DFT results

Q: What does HISS give for hexagonal In₅PdY₃ in P6̄2m (uniaxial [11̄00] strain of +0.75%)?
A: The atomic volume is 24 Å³ per atom.